Calculated properties

At the r²SCAN ΔSCF on r²SCAN+rVV10 geometries level, a Cl atom (bonded to Si of the surface) of reacted HfCl4 (split into Cl3FHf (with F from the slab, on F) and Cl (on Si)) on Si(111) slab with every first-layer Si singly terminated by F (coverage = 0.87/nm2) (remark: its lab check passed, but had no case like this; an idealized termination; other products may be lower) shows a core-level Cl 2p3/2 binding energy (from the vacuum level of the adsorbate-free surface, calibrated to one measured line) of 205.36 eV.
At the DFT-LDA level, Ba-doped m-Hf0.5Zr0.5O2 (P21/c), 3.12 cat% Ba, with 1.56% compensating O vacancies (Zr16Hf15BaO63 SQS supercell, one configuration, matched to the polar phase's (001) plane at +2% biaxial strain, own lowest-energy orientation) (remark: not checked against measurements) shows a mean static permittivity (at fixed strain) of 18.6, a static permittivity normal to the film (at fixed strain, with its long axis in the film's plane and its twofold axis in the film's plane) of 20.9, a mean optical permittivity of 5.10, a lowest principal static permittivity (at fixed strain) of 15.7, a middle principal static permittivity (at fixed strain) of 19.1 and a highest principal static permittivity (at fixed strain) of 20.9.
At the optB88-vdW//rev-vdW-DF2 level, the reaction CCHO* → CCO* + H* on Ru(10-11) (remark: not checked against measurements) shows a reaction energy (each species adsorbed separately) of -0.33 eV.
According to PBEsol on rescaled r²SCAN geometries, an extra C atom in amorphous W2N (mean over cells, without zero-point energy) (remark: not checked against measurements; the glass itself settled at a site, which makes this unsure; a learned potential made the glass) has a solution energy at the most stable site (per atom, from diamond) of -0.86 eV.
According to PBEsol ΔSCF on r²SCAN+rVV10 geometries, an O atom (in a molecule with no bond to the surface; bonded to C and Hf; accepting an H bond from O) of intact adsorbed Hf(MeCp)2Me(OMe) on OH-terminated amorphous SiO2 (4.1 OH nm⁻²) (coverage = 0.69/nm2) (remark: its lab check passed, but had no case like this; one small patch, and a learned potential made the glass; the surface is metastable, as it has a lower form) has a core-level O 1s binding energy (from the vacuum level of the adsorbate-free surface, calibrated to one measured line) of 537.24 eV and a core-level O 1s binding-energy shift (relative to the substrate's own line) of -0.93 eV.
According to ωB97M(2) with measured sublimation enthalpies and rev-vdW-DF2's formation energy of the solid, the reaction [RhCl(CO)2]2(g) + SiHCl3(g) + 2 H2(g) → Rh2Si(s) + 4 CO(g) + 5 HCl(g) (remark: the same calculation in ωB97M-V missed its lab check) has a reaction enthalpy at 298 K of 2.26 eV.
According to DD-PBE0, self-trapped holes (a peroxide at charge +2) in amorphous In-Ga oxide (In:Ga = 1:1) (on atoms within a few Å of an O site at the top of the valence band, originally bonded to Ga at 1.91 Å, In at 2.04 Å, In at 2.13 Å, Fermi level at the conduction band minimum, against the perfect film) (remark: a learned potential made the glass; not checked against measurements, and a related check on crystals missed; a single hole may be bound too weakly; one site in one model) has a formation energy (charge +1) of 2.46 eV.
At the PW6B95-D3(BJ)//ωB97X-D3(BJ) level, the product complex of the gas-phase abstraction PtCl2(CO)2 + H → PtCl(CO)2 + HCl (doublet) (remark: not checked against measurements; strong spin-orbit coupling is left out) shows an enthalpy at 298 K relative to the separated reactants of -123.6 kJ/mol.
At the transition-state theory on ωB97M-V//r²SCAN+rVV10 level, the reaction [C2H5O]* + Hf(NMe2)4 → NMe2* + [C2H5O]Hf(NMe2)3 (Hf(NMe2)4 = tetrakis(dimethylamido)hafnium) at a full inhibitor layer of ethanol (bound by EtOH + OH* → C2H5O* + H2O; 5.9 per nm²) on amorphous HfO2 surface with an OH density of 6.7 nm⁻² (1.19 nm² periodic slab, gas held at 10 Pa) (remark: not checked against measurements; from a constrained structure, not a true saddle; one patch of a glass that a learned potential made; with estimated vibrations) shows a Arrhenius activation energy of the reaction from the adsorbed state (250 °C) of 2.43 eV, a log10 of the rate constant of the reaction from the adsorbed state in s⁻¹ (250 °C) of -15.9, a log10 of the reverse rate constant in s⁻¹ (250 °C) of -4.2 and a log10 of the reaction probability per collision (250 °C) of -26.7.
According to r²SCAN+rVV10, polar orthorhombic (Pca21) ZrO2 ((111) film at 0% biaxial strain) has a mean Born effective charge of Zr of 5.38 e and a mean Born effective charge of O of -2.69 e.
At the ωB97X-D3(BJ) level, the reactant complex of the gas-phase protolysis Zn(C2H5)2 + HN(CH3)2 → Zn(N(CH3)2)(C2H5) + C2H6 (singlet) shows a Zn-C distance (bond that the reaction breaks) of 1.99 Å, a Zn-C Mayer bond order (bond that the reaction breaks) of 0.95, a H-N distance (bond that the reaction breaks) of 1.01 Å, a H-N Mayer bond order (bond that the reaction breaks) of 0.96, a Zn-N distance (bond that the reaction forms) of 2.28 Å and a Zn-N Mayer bond order (bond that the reaction forms) of 0.21.
At the r²SCAN-D4/SMD//B3LYP-D4 level, the aqueous cleavage of the Si-H bond of Si-H at a corner of a ten-atom cage cut from silicon and capped with H, as on a (111) face (a cluster model of silicon) by OH⁻ (microsolvated by 3 extra waters, 1 mol/L etchant, associative route) (remark: this method missed its lab check) shows a Gibbs energy of the reactant complex relative to the separated reactants (25 °C) of 29.4 kJ/mol, a Gibbs energy of the first transition state relative to the separated reactants (Si-O forms, 25 °C) of 59.3 kJ/mol, a Gibbs energy of the intermediate relative to the separated reactants (adduct, 25 °C) of 35.3 kJ/mol, a Gibbs energy of the second transition state relative to the separated reactants (Si-H breaks and 2 H transfers, 25 °C) of 80.8 kJ/mol and a Gibbs energy of the product complex relative to the separated reactants (25 °C) of -61.7 kJ/mol.
According to r²SCAN with semicore states, an O atom (bonded to 1 Ga and 3 Zn at 1.84 to 2.03 Å) in amorphous In-Ga-Zn oxide (In:Ga:Zn = 2:2:1) (defect-free, quenched sample 4) (remark: such values missed their lab check; a learned potential made the glass) has a quadrupole coupling C_Q of ¹⁷O of -2.33 MHz.
According to ωB97M-V//PBE0-D3(BJ) in PySCF, the gas-phase reaction Hhfac → CF3C(OH)CHCO + CF3 (Hhfac: hexafluoroacetylacetone (enol), hfac: hexafluoroacetylacetonate) (remark: not checked against measurements) has a reaction enthalpy at 298 K of 375.7 kJ/mol.
At the r²SCAN level, an O atom (neighbours Ga at 1.90 Å (which has 5 O), Ga at 2.04 Å (5 O), In at 2.12 Å (6 O), In at 2.30 Å (6 O)) in amorphous InGaZnO4 (cooled at 270 K/ps) (defect-free, quenched sample 7) (remark: not checked against measurements; a learned potential made the glass) shows an initial-state O 1s binding-energy shift (relative to its element's mean in the defect-free film) of 0.01 eV.
According to harmonic transition-state theory on optB88-vdW//rev-vdW-DF2, the reaction Mo(HN(CH3)2)(N(CH3)2)(NH)* → Mo(N(CH3)2)(NH)* + HN(CH3)2* on Mo/N-terminated β-Mo2N(001) (remark: the same calculation in rev-vdW-DF2 missed its lab check on barriers; the barrier may be too low, as DFT didn't follow the whole path) has a log10 of the forward rate constant in s⁻¹ (200 °C) of 6.2, a log10 of the forward rate constant in s⁻¹ (300 °C) of 7.7, a log10 of the forward rate constant in s⁻¹ (400 °C) of 8.7 and a log10 of the backward rate constant in s⁻¹ (300 °C, per site at unit coverages) of 4.5.
According to ωB97M-V//ωB97X-D3(BJ), the gas-phase dissociative electron attachment e⁻ + TiCl3(NEt2) → TiCl2(NEt2)⁻ + Cl (remark: not checked against measurements) has a thermochemical threshold energy at 0 K of 2.64 eV.
According to transition-state theory on optB88-vdW//r²SCAN+rVV10, the reaction Hf(NMe2)4 → Hf(NMe2)3* + NMe2* (Hf(NMe2)4 = tetrakis(dimethylamido)hafnium) at a full inhibitor layer of methanesulfonic acid (bound by MeSO3H → CH3SO3* + ½ H2; 5.4 per nm²) on bare Cu(111) (1.48 nm² cell, gas at 10 Pa) (remark: not checked against measurements; a by-product's leaving isn't counted; a lower path may exist; other bonds change too; the inhibitors move aside, over an unknown barrier; the product can fall back, so it assumes a further step that takes 1 s; the reference layer relaxed to a lower form; with estimated vibrations) has a log10 of the net rate per site in s⁻¹, ignoring competing reactions (150 °C) of -19.7, a log10 of the net rate per site in s⁻¹, ignoring competing reactions (250 °C) of -19.4 and a log10 of the net rate per site in s⁻¹, ignoring competing reactions (350 °C) of -19.3.
At the RPBE on r²SCAN geometries level, a Na-for-W substitution in C1 W1 (P-6m2, No. 187) (remark: not checked against measurements; may not be converged with the cell's size) shows a solution energy (against bulk Na and bulk W) of 6.40 eV.
At the ωB97M-V//PBE0-D3(BJ) level, the gas-phase reaction Ga(OEt) → GaH + MeCHO (remark: not checked against measurements) shows a reaction enthalpy at 298 K of 189.4 kJ/mol, a Gibbs energy of reaction at 298 K and 1 bar of 148 kJ/mol, a Gibbs energy of reaction at 500 K and 1 bar of 118 kJ/mol and a Gibbs energy of reaction at 700 K and 1 bar of 87 kJ/mol.
According to TASK on r²SCAN geometries, InGaZnO4 (space group R3m) with 6.25% Y substitution on the Ga sublattice (7.7×10²⁰ cm⁻³) (crystal with separate Ga and Zn layers, neutral dopants in a periodic supercell, undoped r2SCAN lattice parameters, without SOC) (remark: the same calculation in HSE06 missed its lab check) has a calculated change in the band gap on doping (between the host-like band edges) of 0.069 eV.
According to r²SCAN+rVV10, wz-GaN:Zn,Ge with 8.33% Zn and 8.33% Ge as percentages of all cation sites (zero stress, one Ga40Zn4Ge4N48 special quasirandom structure (SQS)) has a mean Born effective charge of Ga (perpendicular to c) of 2.65 e, a mean Born effective charge of Ga (along c) of 2.78 e, a mean Born effective charge of Zn (perpendicular to c) of 1.88 e, a mean Born effective charge of Zn (along c) of 2.04 e, a mean Born effective charge of Ge (perpendicular to c) of 3.11 e and a mean Born effective charge of Ge (along c) of 3.22 e.
According to transition-state theory on rev-vdW-DF2//r²SCAN+rVV10, the reaction BH2* → BH* + H* (decomposition of an adsorbed fragment; the group's H moves to a surface C atom that is two bonds from its site) at two neighbouring top atoms (C-BH2 and bare C) on otherwise H-covered 4H-SiC(000-1) (0.98 nm² cell) (remark: r2SCAN+rVV10 missed its lab check on barriers) has a log10 of the rate constant of crossing the barrier in s⁻¹ (1100 °C) of 9.5, a log10 of the rate constant of crossing the barrier in s⁻¹ (1350 °C) of 10.1 and a log10 of the rate constant of crossing the barrier in s⁻¹ (1600 °C) of 10.5.
According to HISS, a molecule of N2 occupying an interstice in an amorphous oxide of Ga and Zn in the atomic ratio 1:5 (averaged over sites adjacent to voids, E_F at the CBM, relative to N2 gas) (remark: a learned potential made the glass; not checked against measurements; without dispersion) has a formation energy (charge 0) of 0.99 eV.
At the HSE06 ΔSCF level, a Zn atom (bonded to 5 O at 1.90 to 2.12 Å; 3.6 Å into the amorphous InGa3Zn2O8 from the interface) in a stack of amorphous Al2O3 on an amorphous InGa3Zn2O8 substrate (remark: atoms' shifts narrowly missed their lab check; one small model of the interface) shows a core-level Zn 2p binding-energy shift (relative to the mean line inside the amorphous InGa3Zn2O8) of 0.05 eV.
At the r²SCAN on r²SCAN+rVV10 geometries level, a surface Si atom (bonded to 4 Ni and Si, and to F of the adsorbate; 0.1 Å above the adsorbate-free surface's top heavy atom) beside reacted SiMe3F (split into C3H9Si (on Si) and F (on Si)) on clean NiSi(010) (Pnma setting, b the shortest axis) (coverage = 0.89/nm2) (remark: the thin slab distorts; the surface is metastable, as it has a lower form; other products may be lower) shows a Bader charge of Si (ground state) of 1.04 e and a Bader charge of Si (with the core hole, counting its charge) of 0.38 e.
According to transition-state theory on HSE06-D3(BJ)//r²SCAN+rVV10, the reaction N-H* + Hf(MeCp)2Me(OMe) → N-Hf(MeCp)2(OMe)* + CH4 (Hf(MeCp)2Me(OMe) = methoxo(methyl)bis(methylcyclopentadienyl)hafnium) at a full inhibitor layer of acetic acid (bound by AcOH + NH2* → C2H3O2* + NH3; 4.3 per nm²), less one molecule per cell, on amorphous Si3N4, surface groups: 4.3 NH2/nm² + 4.3 NH/nm² (1.16 nm² periodic slab, gas held at 10 Pa) (remark: not checked against measurements; a spectator ligand has slipped on or left its metal; its edge-sharing tetrahedra may be unusually reactive; one patch of a glass that a learned potential made; the slab has a lower form; with estimated vibrations) has a log10 of the net rate per site in s⁻¹, ignoring competing reactions (150 °C) of -18.1, a log10 of the net rate per site in s⁻¹, ignoring competing reactions (250 °C) of -15.5 and a log10 of the net rate per site in s⁻¹, ignoring competing reactions (350 °C) of -13.8.
At the harmonic transition-state theory on r²SCAN+rVV10//rev-vdW-DF2 level, the reaction Co(acac)3* + H* → Co(acac)2* + Hacac* on Co/Si-terminated CoSi(100) (Hacac: acetylacetone (enol), acac: acetylacetonate) (remark: the same calculation in rev-vdW-DF2 missed its lab check on barriers; the energy of spin polarization is rev-vdW-DF2's; the saddle is only one stage's, and another may be higher; DFT didn't follow the whole path; the slab's lower magnetic state isn't used) shows a log10 of the forward rate constant in s⁻¹ (200 °C, per site at unit coverages) of 2.2, a log10 of the forward rate constant in s⁻¹ (300 °C, per site at unit coverages) of 4.2, a log10 of the forward rate constant in s⁻¹ (400 °C, per site at unit coverages) of 5.5 and a log10 of the backward rate constant in s⁻¹ (300 °C, per site at unit coverages) of -5.0.
At the rev-vdW-DF2 level, SiH4(ads) → SiH3(ads) + H(ads) on Mo(110) at a (CH3)3CN precoverage of 1.7 nm⁻² (surface cell area 1.75 nm²) (remark: not checked against measurements; an adsorbed state may be short-lived; it may split as it lands) shows a reaction energy (each species adsorbed separately) of -0.38 eV.
At the PBEsol ΔSCF on r²SCAN geometries level, an O atom (bonded to 1 Mg at 1.96 Å and 2 Hf at 1.96 to 2.06 Å; bonded to the added Mg; 4.2 Å into the monoclinic HfO2(010) from the electrode's outer plane) at Mg on Hf's site (3.2 Å into the monoclinic HfO2(010) from the electrode's outer plane) in a stack of monoclinic HfO2(010) between TiN(001) electrodes with 3.7 more O per nm² (remark: atoms' shifts narrowly missed their lab check; one small model of the interface; the shift's zero is unsure by a few tenths of an eV) shows a core-level O 1s binding-energy shift (relative to the mean line 3 to 5.5 Å from the metal in the monoclinic HfO2(010) without the defect) of -0.73 eV, an initial-state part of the O 1s shift (relative to the mean line 3 to 5.5 Å from the metal in the monoclinic HfO2(010) without the defect) of -0.90 eV and a final-state (screening) part of the O 1s shift (relative to the mean line 3 to 5.5 Å from the metal in the monoclinic HfO2(010) without the defect) of 0.17 eV.
According to r²SCAN ΔSCF on HSE06 geometries, an In atom (bonded to 4 O at 2.07 to 2.42 Å and 1 N at 2.10 Å; bonded to the added N; 2.3 Å into the amorphous In2O3 from the interface) at an O vacancy with added NH (charge 0; 1.0 Å into the amorphous In2O3 from the interface) in a stack of amorphous HfO2 on an amorphous In2O3 substrate (remark: atoms' shifts narrowly missed their lab check; one small model of the interface) has a core-level In 3d binding-energy shift (relative to the same atom without the defect) of -0.14 eV.
According to RPBE//rev-vdW-DF2, the reaction cyclo[CH(SiCl3)CHCHCHCH]* → cyclo[CH(SiCl2)CHCHCHCH]* + Cl* on Si-terminated hexagonal MoSi2(10-11) (remark: the barrier may be too low, as DFT didn't follow the whole path) has an activation barrier from the adsorbed reactant of 1.52 eV and an energy of the transition state relative to the gas-phase reactant of 1.30 eV.